Within PBE0-D3(BJ), the gas-phase reaction TiCp2Cl2 + NH3 → TiCpCl2(NH2) + CpH (remark: not checked against measurements) is found to have a ΔH_rxn at 298 K of 38.3 kJ/mol and a reaction entropy ΔSr (298 K, 1 bar) of 42 J/(mol K).
Within r2SCAN-D4//PBE0-D3(BJ), the gas-phase reaction Ni(CH2CHCH2)Cp → NiHCp + CH2CCH2 (remark: not checked against measurements) is found to have a ΔrH(298 K) of 291.4 kJ/mol.
the gas-phase abstraction Rh(acac)3 + H → Rh(CH3C(O)CHC(CH2)O)(acac)2 + H2 (acac: acetylacetonate) was studied in r2SCAN-D4//ωB97X-D3(BJ) (remark: the same calculation in ωB97M-V missed its lab check on transition metals' reaction enthalpies), where its ΔrH(298 K) equals -57.6 kJ/mol.
Within PW6B95-D3(BJ)//ωB97X-D3(BJ), the gas-phase oxidative addition MoCp2 + HI → MoHCp2I (remark: the same calculation in ωB97M-V missed its lab check on transition metals' reaction enthalpies) is found to have a ΔrH(298 K) of -195.8 kJ/mol.